DFT results

We ran PBE+D3(BJ) on ordered In0.5Ga0.25Al0.25P [P3m1] and found that its calculated E_g^dir is 0.670 eV.